Calculated properties

formula & space group & system & functional & remark & result \\
\hline
a-Ga-Zn-O (cation ratio Ga:Zn = 2:1) & - & O atom (neighbours Ga at 1.81 Å (which has 4 O), Zn at 1.88 Å (4 O), Ga at 1.88 Å (3 O); 2.51 Å from the defect) at an O vacancy with one H 3.0 Å away (charge 0; as H on metal; the missing O was bonded to 2 Ga and 2 Zn; the metals nearest to the vacant site are Ga at 1.9 Å, Zn at 2.1 Å, Ga at 2.1 Å, Zn at 3.2 Å and Ga at 3.2 Å) & LAK on r2SCAN geometries & not checked against measurements; a learned potential made the glass; this form is never the stable one in HSE06 & ¹⁷O isotropic hyperfine coupling constant -23.8 MHz; ¹⁷O hyperfine principal value (smallest in magnitude) -16.8 MHz; principal ¹⁷O hyperfine coupling constant of intermediate magnitude -17.0 MHz; principal value of A(¹⁷O) with the largest magnitude -37.6 MHz \\
gas-phase dissociation Mn(allyl)2 → Mn(allyl) + allyl & - & - & CCSD(T)//ωB97X-D3(BJ) & not checked against measurements; some of this molecule's thresholds have a large triples correction; a ground state's spin is unsure & dissociation energy at 0 K 2.20 eV \\
a-InGaZnO (In:Ga:Zn = 5:1:6) & - & H atom (neighbours Ga at 1.68 Å (which has 4 O), In at 2.17 Å (4 O); nearest O at 2.59 and 2.62 Å) at an O vacancy holding two H (charge +2; as one H on metal and a hydroxyl; the missing O was bonded to 2 In and 1 Ga; nearest metals Ga at 1.8 Å, In at 2.3 Å, In at 2.4 Å, Zn at 3.4 Å and Zn at 3.7 Å) & r²SCAN & such values missed their lab check, which had only other elements; a learned potential made the glass & ²H quadrupole coupling C_Q (eQV_zz/h) 0.060 MHz; EFG tensor asymmetry 0.20 \\
Al3GaP4 & P-43m, #215 & Hf substituting for Al, an ordered alloy & r2SCAN with HSE06 band edges + a polaron self-interaction correction & spin-orbit coupling matters here, and is left out; less sure for a partly filled d or f shell; this method missed its lab check & trap level E_t − E_v (1+/0) 1.74 eV; trap depth E_c − E_t (1+/0) 0.57 eV \\